Relaxed structures from a DFT study of a Si vacancy near the interface of HfO2/SiO2 on Si(110)

They can include metastable forms and reference structures, such as a clean host or a free molecule. Learned potentials proposed many of the starting structures, and made any amorphous part.

A periodic cell (H4Hf34O130Si121, charge +2), relaxed in r2SCAN:
289
Lattice="10.8885 0 0 0 11.549 0 -0.6497 0.8591 35.8661" pbc="T T T"
Si 2.389 5.857 0.151
Si 8.015 6.01 0.234
Si 6.704 7.983 0.239
Si 2.534 9.874 0.228
Si 6.758 3.97 0.329
Si 1.172 7.919 0.304
Si 7.896 10.044 0.331
Si 1.224 0.234 0.544
Si 6.494 0.386 0.52
Si 2.575 2.144 0.456
Si 8.099 2.057 0.504
Si 1.095 3.948 0.525
Si 3.923 5.972 2.068
Si 9.336 5.99 2.233
Si 5.295 7.922 2.16
Si 3.882 9.815 2.207
Si 5.353 4.08 2.261
Si 10.724 7.927 2.28
Si 9.318 9.863 2.273
Si 5.177 0.217 2.401
Si 10.767 0.172 2.445
Si 9.44 2.104 2.408
Si 3.933 2.193 2.359
Si 10.689 4.067 2.439
Si 2.602 5.995 4.112
Si 6.603 7.904 4.137
Si 7.985 2.132 4.245
Si 6.658 4.084 4.215
Si 7.994 6.017 4.152
Si 1.202 7.902 4.203
Si 2.59 9.798 4.197
Si 7.978 9.823 4.219
Si 1.265 0.188 4.293
Si 6.622 0.214 4.255
Si 2.547 2.167 4.251
Si 1.221 4.098 4.292
Si 10.739 0.191 6.147
Si 9.398 2.134 6.144
Si 5.293 4.069 6.137
Si 3.91 5.974 6.11
Si 9.358 6.012 6.054
Si 5.311 7.869 6.103
Si 10.766 7.901 6.149
Si 3.98 9.815 6.129
Si 9.374 9.812 6.135
Si 5.257 0.237 6.174
Si 3.872 2.193 6.185
Si 10.71 4.103 6.192
Si 1.271 0.22 8.002
Si 8.101 5.943 8.019
Si 6.671 7.844 8.026
Si 8.018 2.128 8.059
Si 2.445 2.265 8.105
Si 6.673 4.062 8.054
Si 2.569 5.98 8.107
Si 1.286 7.957 8.055
Si 8.008 9.781 8.068
Si 2.655 9.855 8.073
Si 6.646 11.725 8.086
Si 0.963 4.237 8.25
Si 9.765 5.736 9.685
Si 3.909 2.18 9.949
Si -0.087 11.599 9.861
Si 9.263 1.772 10.01
Si 5.375 4.03 10.015
Si -0.045 7.819 9.969
Si 5.334 7.849 9.961
Si 9.38 9.713 9.983
Si 5.293 11.766 10.015
Si 3.959 5.91 10.057
Si 3.982 9.802 10.054
Si 8.395 5.847 11.632
Si 2.288 2.152 11.658
Si 6.924 7.774 11.688
Si 6.965 4.016 11.8
Si 1.174 11.644 11.778
Si 1.299 7.796 11.928
Si 6.716 11.744 11.901
Si 2.617 9.772 12.009
Si 8.125 9.79 11.975
Si 8.19 2.051 12.052
Si 2.7 5.925 12.093
Si 1.753 3.895 13.111
Si 3.928 2.389 13.249
Si 5.431 4.151 13.495
Si 5.642 8.049 13.614
Si 5.191 0.484 13.691
Si 9.423 5.895 13.737
Si -0.064 11.663 13.732
Si 4.262 6.165 13.804
Si -0.005 7.734 13.849
Si 4.229 9.908 13.781
Si 9.574 9.647 13.904
Si 9.313 1.853 14.176
Si 10.563 3.924 14.32
O 2.9 3.283 14.507
H 8.302 6.032 14.714
O 1.312 11.848 14.668
O 6.599 8.321 14.895
H 5.773 0.909 14.969
O 5.383 3.774 15.153
O 0.891 7.751 15.247
O 3.599 5.715 15.284
O 8.284 1.491 15.415
O 8.898 9.351 15.379
O 4.06 9.609 15.397
Si 3.883 4.165 15.726
O 0.289 4.192 15.821
Si 7.382 9.247 15.965
O 6.905 10.805 16.004
Si 1.325 11.513 16.248
O 0.515 10.126 16.39
Si 7.652 0.572 16.638
Si 0.998 8.595 16.626
O 2.811 11.336 16.836
Si 3.554 9.89 16.903
O 0.568 1.139 16.993
O 3.663 3.803 17.242
O 2.514 8.67 17.181
Si -0.182 4.463 17.334
O 9.353 5.347 17.364
O 7.191 8.538 17.372
O 6.555 1.397 17.509
O 8.815 11.61 17.633
O 0.044 8.011 17.753
O 10.356 3.093 18.097
O 0.993 5.245 18.099
O 4.591 9.954 18.136
Si 0.465 1.874 18.416
O 7.027 5.922 18.614
Si 8.611 5.779 18.72
O 1.911 2.29 19.014
Si 6.513 1.798 19.101
O 8.989 7.346 19.143
Hf 6.827 7.95 19.218
O 7.304 3.169 19.32
Hf 3.625 3.684 19.308
Si 10.495 7.989 19.295
Hf 9.102 11.105 19.526
O -0.102 0.938 19.634
O 4.985 2.068 19.674
Si 1.229 5.521 19.699
O 4.752 7.91 19.655
Si 4.236 9.497 19.686
O 2.822 5.55 19.852
O 7.711 9.615 19.916
O 7.241 0.606 19.97
O 10.381 9.436 20.005
O 8.975 5.005 20.093
O 0.57 6.964 20.085
O 2.735 9.833 20.117
O 5.015 4.782 20.416
O 0.554 4.328 20.543
Hf 6.975 4.547 20.72
O 5.241 10.102 20.792
O 6.69 6.725 21.003
Hf 1.588 1.467 21.089
O 2.995 2.978 21.089
Hf 4.463 6.633 21.417
O 9.027 11.296 21.544
Hf 6.908 10.783 21.666
O 3.164 12.05 21.785
Hf 4.56 2.129 22
O 6.364 3.068 22.04
Hf 10.06 4.69 21.965
O 3.067 7.966 21.994
O 0.716 11.212 22.004
O 9.526 7.435 22.101
Hf 2.477 10.004 22.145
Hf 9.983 9.431 22.262
O 8.03 5.029 22.534
O 7.795 9.215 22.628
O 5.629 12.032 22.629
O 9.431 2.899 22.713
O 1.008 2.178 22.832
O 3.393 5.569 22.787
Hf 7.711 7.125 22.83
O 0.509 5.551 23.02
O 0.938 8.787 22.956
O 5.586 7.406 23.094
Hf 10.123 0.896 23.25
Hf 1.77 6.985 23.464
O 3.738 2.901 23.713
Hf 7.55 2.924 23.754
O 3.764 10.021 23.757
O 8.197 0.976 23.856
O 9.792 10.51 23.908
O 5.968 4.681 24.448
Hf 4.005 4.858 24.549
Hf 4.873 8.5 24.628
O 6.271 10.137 24.608
Hf 4.949 11.691 24.586
O 6.029 1.885 24.796
Hf 1.889 2.312 24.756
O 8.331 6.721 24.754
O 3.332 7.114 24.822
O 0.164 1.178 25.02
O 3.11 0.781 25.256
O 2.076 4.291 25.279
O 0.686 6.825 25.365
Hf 8.259 10.539 25.413
O 7.948 3.52 25.646
Hf 7.144 5.447 26.025
O 5.856 7.087 25.993
O 9.691 9.214 25.998
Hf 9.791 7.338 26.126
O 8.854 12.04 26.477
O 4.507 9.241 26.602
O 5.255 11.813 26.639
Hf 6.434 2.346 26.746
O 3.884 5.427 26.658
Hf 1.738 5.692 26.82
O 1.583 2.057 26.89
O 7.354 9.833 27.068
Hf -0.125 12.078 27.056
O 4.387 2.575 27.178
O 8.568 6.146 27.339
Hf 3.239 0.803 27.416
O 6.222 4.278 27.408
O 1.726 10.848 27.377
Hf 4.461 7.344 27.471
O 0.13 4.672 27.57
O 2.449 7.56 27.612
Hf 5.72 10.212 27.932
O -0.12 7.411 27.985
Hf 1.115 9.049 28.265
Hf 4.384 4.182 28.423
O 6.784 1.66 28.534
O -0.444 1.757 28.498
O 2.446 4.568 28.484
O 10.368 10.454 28.461
Hf 1.025 3.051 28.703
O 5.358 8.505 28.949
Hf 9.762 5.675 28.984
O 4.899 6.059 29.037
O 4.282 11.441 29.019
O 2.627 1.844 29.262
O 8.011 11.302 29.638
O 8.244 4.63 29.74
Si 9.471 10.629 29.81
Si 7.29 1.167 29.974
O 0.184 4.34 30.139
O 1.721 8.982 30.082
O 4.677 3.295 30.314
O 9.142 9.153 30.274
Hf 4.095 1.143 30.589
O 8.331 2.193 30.637
Hf 5.349 7.215 30.645
O 9.749 6.743 30.657
O 6.018 0.914 30.932
O -0.509 11.447 30.868
Si 8.161 3.745 31.081
O 7.215 7.506 31.083
Si 8.774 7.897 31.193
O 3.982 8.402 31.378
Si 2.388 8.484 31.487
O 0.413 2.295 31.627
Si 0.041 3.883 31.704
Si 5.182 4.047 31.71
O 4.806 5.591 31.722
O 6.778 3.902 31.895
O 1.794 7.027 31.886
Si -0.243 0.877 32.106
O 9.382 4.074 32.124
O 3.264 11.772 32.114
O 1.092 4.643 32.673
O 9.028 8.377 32.725
O 1.981 9.488 32.682
O 4.414 3.094 32.81
O 9.264 1.108 32.919
Si 2.256 11.017 33.122
O 0.826 11.762 33.11
Si 1.288 6.188 33.156
O -0.168 6.639 33.675
Si 9.584 7.7 34.054
Si 4.341 3.06 34.431
Si 8.954 1.164 34.487
O 2.277 6.403 34.458
O 2.741 10.953 34.69
O 8.407 6.903 34.835
O 8.123 2.5 34.907
O 2.798 3.075 34.92
O 5.1 4.41 34.949
H 5.139 8.825 34.925
O 8.187 11.339 34.91
O 5.017 1.696 35.014
O 10.233 8.844 35.009
O -0.525 1.296 35.233
H -0.523 4.627 35.274

A periodic cell (H4Hf34O130Si121, charge +2), relaxed in r2SCAN:
289
Lattice="10.8885 0 0 0 11.549 0 -0.6497 0.8591 35.8661" pbc="T T T"
Si 2.365 5.862 0.15
Si 7.993 6.013 0.232
Si 6.679 7.986 0.234
Si 2.512 9.878 0.224
Si 6.734 3.975 0.327
Si 1.147 7.925 0.302
Si 7.869 10.048 0.326
Si 1.201 0.239 0.541
Si 6.466 0.39 0.514
Si 8.073 2.06 0.499
Si 2.549 2.151 0.458
Si 1.068 3.954 0.524
Si 3.896 5.975 2.064
Si 9.307 5.993 2.234
Si 5.268 7.925 2.156
Si 3.854 9.817 2.205
Si 5.324 4.082 2.257
Si 10.693 7.932 2.275
Si 9.289 9.868 2.268
Si 5.145 0.222 2.394
Si 10.741 0.176 2.442
Si 9.412 2.106 2.404
Si 3.902 2.197 2.371
Si 10.66 4.069 2.437
Si 2.571 5.997 4.103
Si 6.573 7.908 4.135
Si 6.587 0.219 4.246
Si 7.953 2.135 4.239
Si 6.625 4.085 4.211
Si 7.961 6.018 4.154
Si 1.169 7.903 4.195
Si 2.556 9.799 4.191
Si 7.945 9.829 4.212
Si 1.233 0.191 4.292
Si 2.513 2.17 4.27
Si 1.19 4.102 4.293
Si 10.704 0.194 6.141
Si 9.361 2.135 6.141
Si 5.256 4.074 6.132
Si 3.877 5.98 6.096
Si 9.321 6.012 6.061
Si 5.276 7.876 6.098
Si 10.73 7.902 6.136
Si 3.939 9.819 6.125
Si 9.343 9.813 6.124
Si 5.217 0.24 6.161
Si 3.837 2.198 6.212
Si 10.673 4.103 6.192
Si 1.223 0.221 8.003
Si 7.974 2.131 8.049
Si 6.629 4.062 8.048
Si 8.057 5.943 8.023
Si 6.636 7.85 8.022
Si 1.237 7.961 8.044
Si 2.531 5.992 8.086
Si 7.974 9.782 8.05
Si 2.608 9.858 8.065
Si 6.615 11.72 8.058
Si 2.402 2.259 8.153
Si 0.947 4.237 8.239
Si 9.699 5.75 9.712
Si -0.152 11.606 9.851
Si 9.196 1.773 10.014
Si 3.903 2.144 9.989
Si 5.32 4.029 10
Si 3.925 5.928 10.024
Si -0.105 7.83 9.951
Si 5.294 7.858 9.951
Si 9.316 9.717 9.982
Si 3.934 9.802 10.043
Si 5.273 11.742 9.983
Si 8.311 5.859 11.648
Si 2.304 2.063 11.72
Si 6.837 7.771 11.714
Si 6.884 4.017 11.784
Si 1.099 11.619 11.774
Si 1.236 7.821 11.898
Si 6.674 11.744 11.874
Si 2.619 5.938 12.015
Si 2.561 9.773 11.995
Si 8.062 9.78 11.978
Si 8.13 2.066 12.052
Si 1.342 3.975 12.473
Si 5.409 4.147 13.525
Si 5.083 0.501 13.58
Si 3.757 2.478 13.554
Si 5.522 8.005 13.637
Si 9.35 5.917 13.745
Si -0.119 11.674 13.74
Si 4.136 6.069 13.838
Si -0.05 7.739 13.831
Si 4.173 9.911 13.756
Si 9.521 9.653 13.899
Si 9.261 1.869 14.173
Si 10.523 3.944 14.251
H 8.254 6.064 14.745
O 1.268 11.879 14.651
H 5.666 0.93 14.871
O 6.504 8.323 14.892
O 3.27 2.848 15.101
O 5.645 3.934 15.177
O 0.873 7.754 15.211
O 3.576 5.522 15.309
O 8.237 1.502 15.41
O 8.824 9.343 15.355
O 4.02 9.642 15.376
O 0.304 4.227 15.726
Si 4.133 4.056 15.869
Si 7.308 9.254 15.948
O 6.848 10.822 15.983
Si 1.31 11.53 16.23
O 0.501 10.134 16.333
Si 7.608 0.576 16.635
Si 0.979 8.606 16.587
O 2.787 11.343 16.831
Si 3.528 9.899 16.892
O 0.553 1.13 17.008
O 2.49 8.673 17.155
Si -0.119 4.497 17.265
O 4.068 3.916 17.438
O 9.413 5.381 17.351
O 7.146 8.548 17.359
O 6.522 1.398 17.524
O 8.782 11.605 17.612
O 0.011 8.034 17.707
O 10.419 3.134 18.042
O 1.073 5.256 18.039
O 4.569 9.95 18.118
Si 0.5 1.907 18.411
O 7.056 5.919 18.605
Si 8.642 5.777 18.704
O 1.952 2.31 19.007
Si 6.513 1.807 19.117
O 8.999 7.352 19.134
Hf 6.849 7.947 19.213
O 7.305 3.178 19.319
Si 10.5 8.01 19.26
Hf 3.665 3.721 19.383
Hf 9.119 11.128 19.509
O -0.093 0.985 19.631
Si 1.262 5.547 19.651
O 4.776 7.918 19.664
Si 4.245 9.5 19.677
O 5.006 2.06 19.75
O 2.848 5.586 19.867
O 7.732 9.625 19.891
O 7.268 0.618 19.967
O 0.593 6.987 20.023
O 10.397 9.456 19.974
O 9.001 5.002 20.079
O 2.748 9.829 20.123
O 0.581 4.357 20.494
O 5.037 4.791 20.499
Hf 7.008 4.552 20.732
O 5.258 10.126 20.764
O 6.72 6.73 21.002
Hf 1.618 1.465 21.092
O 3.006 2.968 21.146
Hf 4.491 6.65 21.437
O 9.046 11.302 21.533
Hf 6.928 10.783 21.643
O 3.186 12.041 21.801
Hf 10.098 4.675 21.941
Hf 4.595 2.118 22.016
O 3.09 7.976 22.011
O 0.732 11.21 21.998
O 6.402 3.063 22.052
O 9.554 7.451 22.085
Hf 10.007 9.441 22.245
Hf 2.498 10.005 22.152
O 8.077 5.036 22.529
O 7.808 9.218 22.605
O 5.66 12.018 22.638
O 9.455 2.89 22.696
O 1.024 2.173 22.834
O 3.408 5.583 22.802
Hf 7.745 7.134 22.821
O 0.529 5.555 23.001
O 0.956 8.791 22.955
O 5.615 7.412 23.097
Hf 10.145 0.892 23.246
Hf 1.787 6.989 23.468
O 3.761 2.903 23.736
Hf 7.583 2.919 23.758
O 3.792 10.025 23.763
O 8.229 0.981 23.873
O 9.799 10.502 23.899
O 5.987 4.692 24.444
Hf 4.021 4.851 24.551
Hf 4.894 8.5 24.632
O 6.299 10.133 24.624
Hf 4.975 11.683 24.595
O 6.051 1.886 24.796
Hf 1.91 2.308 24.758
O 8.345 6.745 24.755
O 3.345 7.129 24.834
O 0.185 1.165 25.019
O 3.133 0.778 25.263
O 2.083 4.291 25.28
O 0.692 6.823 25.365
Hf 8.284 10.541 25.421
O 7.966 3.527 25.651
Hf 7.158 5.455 26.019
O 5.869 7.09 26
O 9.734 9.234 26.015
Hf 9.805 7.352 26.129
O 8.867 12.044 26.487
O 4.524 9.249 26.605
O 5.282 11.817 26.647
Hf 6.45 2.351 26.746
O 3.892 5.428 26.658
Hf 1.746 5.691 26.819
O 1.597 2.057 26.891
O 7.378 9.822 27.076
Hf -0.11 12.078 27.058
O 4.4 2.575 27.179
O 8.581 6.152 27.337
Hf 3.255 0.802 27.417
O 6.231 4.287 27.402
O 1.738 10.849 27.381
Hf 4.465 7.349 27.469
O 0.138 4.671 27.573
O 2.454 7.563 27.612
Hf 5.741 10.212 27.933
O -0.112 7.411 27.99
Hf 1.12 9.053 28.264
Hf 4.396 4.186 28.418
O 6.795 1.676 28.541
O -0.43 1.758 28.501
O 2.456 4.569 28.484
O -0.51 10.461 28.469
Hf 1.036 3.053 28.701
Hf 9.768 5.676 28.981
O 4.903 6.064 29.036
O 5.357 8.511 28.953
O 4.296 11.442 29.022
O 2.634 1.842 29.265
O 8.015 11.308 29.642
O 8.246 4.635 29.741
Si 9.477 10.635 29.813
Si 7.296 1.174 29.979
O 0.187 4.338 30.142
O 1.725 8.987 30.082
O 4.68 3.298 30.312
O 9.149 9.158 30.278
Hf 4.099 1.144 30.589
O 8.337 2.199 30.644
Hf 5.347 7.22 30.643
O 9.752 6.745 30.656
O 6.023 0.921 30.937
O -0.506 11.451 30.876
Si 8.16 3.751 31.082
O 7.215 7.507 31.072
Si 8.773 7.898 31.187
O 3.981 8.404 31.387
Si 2.386 8.491 31.489
O 0.409 2.299 31.645
Si 0.038 3.887 31.707
Si 5.179 4.052 31.707
O 4.804 5.596 31.721
O 6.775 3.905 31.897
O 1.785 7.036 31.891
Si -0.249 0.881 32.114
O 9.38 4.084 32.127
O 3.259 11.781 32.119
O 1.086 4.651 32.678
O 9.012 8.373 32.724
O 1.976 9.496 32.683
O 4.4 3.104 32.808
O 9.252 1.106 32.92
Si 2.25 11.024 33.123
O 0.818 11.767 33.124
Si 1.278 6.196 33.157
O -0.178 6.644 33.683
Si 9.568 7.701 34.053
Si 4.32 3.068 34.426
Si 8.931 1.168 34.484
O 2.264 6.41 34.463
O 2.731 10.955 34.695
O 8.391 6.904 34.839
O 8.095 2.503 34.902
O 2.781 3.084 34.929
O 5.079 4.418 34.947
H 5.114 8.827 34.921
O 8.163 11.343 34.91
O 4.995 1.702 35.007
O 10.209 8.85 35.007
O -0.552 1.308 35.237
H -0.551 4.63 35.274

A periodic cell (H4Hf34O130Si121, charge -2), relaxed in r2SCAN:
289
Lattice="10.8885 0 0 0 11.549 0 -0.6497 0.8591 35.8661" pbc="T T T"
Si 2.361 5.876 0.228
Si 6.68 7.995 0.311
Si 2.508 9.886 0.298
Si 6.722 3.984 0.393
Si 7.989 6.019 0.354
Si 1.134 7.931 0.368
Si 7.874 10.061 0.387
Si 2.557 2.165 0.515
Si 1.197 0.255 0.603
Si 6.46 0.399 0.566
Si 8.067 2.071 0.564
Si 1.065 3.964 0.593
Si 3.886 5.985 2.135
Si 5.27 7.928 2.233
Si 5.319 4.093 2.32
Si 10.677 7.937 2.341
Si 3.845 9.82 2.278
Si 9.281 9.879 2.327
Si 5.143 0.229 2.448
Si 3.891 2.206 2.429
Si 9.284 6.002 2.371
Si 10.724 0.196 2.495
Si 9.386 2.122 2.474
Si 10.651 4.079 2.507
Si 2.547 6.009 4.174
Si 6.572 7.91 4.22
Si 6.58 0.208 4.313
Si 7.936 2.14 4.324
Si 2.498 2.185 4.329
Si 6.615 4.1 4.286
Si 7.973 6.019 4.344
Si 1.136 7.908 4.281
Si 2.52 9.813 4.26
Si 7.946 9.832 4.279
Si 1.202 0.209 4.357
Si 1.154 4.117 4.377
Si 5.215 0.222 6.233
Si 10.682 0.215 6.223
Si 3.87 2.178 6.236
Si 9.332 2.157 6.241
Si 5.244 4.088 6.197
Si 3.861 6.003 6.166
Si 5.236 7.915 6.154
Si 10.688 7.897 6.238
Si 3.871 9.821 6.206
Si 9.324 9.827 6.21
Si 10.669 4.111 6.3
Si 9.279 6.014 6.343
Si 1.206 0.222 8.089
Si 6.628 0.224 8.12
Si 6.615 4.095 8.109
Si 2.508 5.993 8.139
Si 6.588 7.891 8.065
Si 2.499 9.804 8.148
Si 7.962 9.818 8.143
Si 2.49 2.198 8.156
Si 7.984 2.164 8.178
Si 1.095 7.886 8.208
Si 1.073 4.124 8.275
Si 7.972 6.008 8.353
Si -0.172 11.753 9.947
Si 5.264 7.918 9.998
Si 9.397 9.83 10.038
Si 5.248 11.762 10.018
Si 9.421 2.148 10.084
Si 3.89 2.162 10.05
Si 5.303 4.045 10.05
Si 3.923 5.958 10.055
Si 10.564 7.781 10.13
Si 3.902 9.838 10.063
Si 10.522 4.232 10.221
Si 8.838 6.002 10.786
Si 6.998 7.73 11.577
Si 7.043 4.227 11.652
Si 1.174 11.755 11.835
Si 7.996 2.107 11.949
Si 2.413 2.197 11.892
Si 1.265 7.9 11.881
Si 6.666 11.755 11.89
Si 2.562 5.966 12.012
Si 2.562 9.841 12.025
Si 8.052 9.822 11.968
Si 1.053 4.077 12.116
Si 9.344 5.965 13.22
Si 5.549 4.165 13.43
Si 5.642 7.943 13.478
Si 5.164 0.429 13.649
Si 3.959 2.407 13.573
Si 4.189 6.04 13.738
Si -0.067 7.712 13.747
Si 4.26 9.832 13.694
Si -0.185 11.809 13.718
H 8.057 6.201 13.944
Si 9.568 9.691 13.86
Si 9.138 1.96 14.031
Si 10.423 4.038 14.018
O 1.043 0.662 14.826
O 6.557 8.294 14.82
H 5.868 0.737 14.901
O 3.444 2.883 15.114
O 5.806 4.031 15.137
O 0.79 7.524 15.205
O 3.699 5.578 15.297
O 4.076 9.428 15.32
O 8.242 1.505 15.406
O 8.873 9.381 15.359
O 0.238 4.325 15.533
Si 4.294 4.121 15.796
Si 7.35 9.211 15.866
O 0.638 9.995 16
O 6.869 10.756 16.093
Si 1.311 11.444 16.19
Si 0.998 8.493 16.457
Si 7.602 0.581 16.579
O 2.847 11.252 16.646
Si 3.536 9.786 16.769
Si -0.101 4.448 17.077
O 2.477 8.588 17.126
O 7.167 8.464 17.296
O 0.588 0.589 17.437
O 4.203 3.978 17.412
O 9.417 5.287 17.363
O 6.512 1.393 17.513
O 8.757 11.665 17.649
O -0.007 8.14 17.663
O 10.541 2.994 17.752
O 1.057 5.181 17.961
O 4.535 9.879 18.059
Si 0.517 1.832 18.421
O 7.071 5.875 18.64
Si 8.665 5.743 18.686
O 1.972 2.297 18.993
Si 6.521 1.799 19.081
O 9.004 7.333 19.099
Hf 6.866 7.944 19.115
Si 10.503 8.019 19.196
O 7.317 3.165 19.328
Hf 3.676 3.716 19.274
Hf 9.146 11.169 19.48
Si 1.237 5.501 19.556
Si 4.216 9.471 19.606
O 5.015 2.057 19.742
O 4.779 7.897 19.655
O -0.168 1.169 19.779
O 2.822 5.549 19.804
O 7.724 9.632 19.844
O 0.572 6.947 19.937
O 7.273 0.626 19.969
O 10.384 9.442 19.977
O 9.006 4.999 20.091
O 2.723 9.79 20.096
O 0.565 4.324 20.448
O 5.024 4.788 20.472
Hf 7 4.56 20.701
O 5.211 10.138 20.7
O 6.702 6.72 21.004
Hf 1.607 1.539 21.085
O 3.015 2.992 21.126
Hf 4.496 6.64 21.388
O 9.025 11.286 21.536
Hf 6.901 10.756 21.554
O 3.168 12.052 21.774
Hf 4.594 2.11 21.947
Hf 10.098 4.651 21.906
O 3.086 7.966 22
O 0.726 11.224 21.997
O 6.388 3.072 22.052
O 9.54 7.447 22.082
Hf 2.483 10.016 22.098
Hf 9.978 9.432 22.21
O 8.079 5.023 22.526
O 7.774 9.207 22.572
O 5.664 12.007 22.609
O 9.439 2.869 22.676
O 3.401 5.58 22.785
Hf 7.726 7.126 22.791
O 1.007 2.2 22.852
O 0.943 8.791 22.916
O 0.526 5.559 22.958
O 5.596 7.408 23.091
Hf 10.134 0.875 23.216
Hf 1.783 6.994 23.424
O 3.75 2.885 23.722
Hf 7.578 2.917 23.736
O 3.782 10.032 23.727
O 8.239 0.985 23.91
O 9.778 10.484 23.885
O 5.965 4.697 24.437
Hf 3.998 4.823 24.513
Hf 4.864 8.502 24.599
O 6.278 10.135 24.627
Hf 4.966 11.687 24.556
Hf 1.899 2.29 24.748
O 8.32 6.749 24.749
O 6.042 1.886 24.784
O 3.311 7.144 24.826
O 0.182 1.131 25.01
O 3.124 0.764 25.261
O 2.061 4.276 25.263
O 0.661 6.806 25.354
Hf 8.272 10.553 25.396
O 7.944 3.533 25.639
Hf 7.134 5.462 26.002
O 5.847 7.096 25.991
O 9.717 9.238 26.014
Hf 9.782 7.354 26.119
O 8.859 12.034 26.494
O 3.87 5.42 26.637
O 4.489 9.25 26.585
O 5.265 11.822 26.631
Hf 6.43 2.354 26.731
Hf 1.729 5.675 26.79
O 1.582 2.052 26.891
O 7.357 9.827 27.06
Hf -0.121 12.071 27.053
O 4.382 2.573 27.184
O 8.561 6.148 27.326
Hf 3.242 0.8 27.412
O 6.21 4.289 27.392
Hf 4.432 7.348 27.443
O 1.719 10.843 27.384
O 0.124 4.677 27.57
O 2.418 7.551 27.601
Hf 5.714 10.209 27.905
O -0.156 7.428 27.992
Hf 1.091 9.047 28.274
Hf 4.382 4.187 28.422
O 6.796 1.681 28.522
O -0.452 1.768 28.483
O 2.442 4.555 28.467
O 10.363 10.461 28.493
Hf 1.015 3.052 28.715
O 5.323 8.511 28.927
Hf 9.747 5.687 28.984
O 4.876 6.07 29.016
O 4.282 11.445 29.014
O 2.606 1.831 29.268
O 8.001 11.306 29.637
O 8.228 4.629 29.724
Si 9.468 10.652 29.844
Si 7.282 1.175 29.966
O 0.173 4.359 30.137
O 1.696 8.967 30.085
O 4.646 3.3 30.322
O 9.162 9.189 30.361
Hf 4.075 1.144 30.604
O 8.317 2.201 30.635
O 9.707 6.759 30.648
Hf 5.32 7.225 30.633
O 6.004 0.923 30.915
O -0.533 11.507 30.88
O 7.187 7.541 31.035
Si 8.142 3.754 31.075
Si 8.746 7.908 31.231
O 3.953 8.407 31.365
Si 2.358 8.491 31.509
O 0.386 2.325 31.631
Si 0.025 3.914 31.714
Si 5.151 4.05 31.73
O 4.791 5.6 31.698
O 6.753 3.91 31.875
O 1.763 7.044 31.922
Si -0.272 0.915 32.144
O 9.359 4.105 32.108
O 3.258 11.779 32.13
O 1.077 4.669 32.672
O 1.965 9.521 32.674
O 4.39 3.117 32.836
O 8.936 8.327 32.779
O 9.242 1.14 32.957
O 0.822 11.793 33.101
Si 1.247 6.209 33.206
Si 2.243 11.037 33.163
O -0.236 6.627 33.652
Si 9.544 7.69 34.123
Si 8.939 1.181 34.547
Si 4.324 3.084 34.481
O 2.222 6.435 34.495
O 2.701 10.96 34.72
O 8.4 6.907 34.945
O 8.162 11.357 34.941
O 5.005 1.712 35.024
O 8.117 2.52 34.957
O 2.778 3.101 34.955
O 5.096 4.435 34.959
H 5.144 8.816 34.971
O 10.248 8.851 34.999
O -0.512 1.289 35.233
H -0.517 4.651 35.307
